At the PBE level, the trigonal LiIn₂ (0001) surface (P3̄m1, #164) (14.4 Å film) shows a surface energy of 0.56 J/m2. At the EAM (force field) level, the (0001) surface of CoNi3 (P63/mmc) (8.0 Å film) shows a surface energy of 2.36 J/m2. At the LDA level, the (001) surface of baddeleyite-type NbNO (P21/c) (10.3 Å film) (remark: doubtful: it includes the strain energy of another functional's geometry) shows a surface energy of 2.05 J/m2. According to PBEsol, the orthorhombic PtNiSi₂ (100) surface (Pmn2₁, #31) (5.2 Å film) (remark: doubtful: it includes the strain energy of another functional's geometry) has a surface energy of 2.04 J/m2.